BiCoTi (F-43m); TPSSh; calculated electronic band gap: 1.27 eV
Ni9Fe2V (Immm); r2SCAN meta-GGA (remark: doubtful); calculated electronic band gap: 0.00 eV
MgZn3Se4 (R3m), on the lattice of CdZn3Se4; DFT (PBEsol); calculated electronic band gap: 1.31 eV
B5N3PAs (Imm2), under 8 GPa; GW (G₀W₀@HSE06); calculated electronic band gap: 1.51 eV
ZrAuAg2 (I4/mmm); HISS; calculated electronic band gap: 0.00 eV
MgAu2SrGe (Imm2); BEEF-vdW; calculated electronic band gap: 0.00 eV
VNa2KSe4 (I-42m); r2SCAN meta-GGA; calculated electronic band gap: 1.19 eV
ZrSe2I2 (C2/m), biaxially strained by +1% in the (001) plane; r2SCAN+D3(BJ)-ATM; calculated electronic band gap: 1.42 eV
Ga2InAl2As5 (Cm), biaxially strained by +1.2% in the (010) plane; TASK; calculated electronic band gap: 1.65 eV
AgMoFr2Br6 (Fm-3m); r2SCANh; calculated electronic band gap: 2.07 eV
Sr2Bi2O7 (Imma), -1.6% uniaxial strain along [001]; HSE06 hybrid DFT; calculated electronic band gap: 1.81 eV
TiTlAuAg2O4 (P-42m); HSE12; calculated electronic band gap: 1.91 eV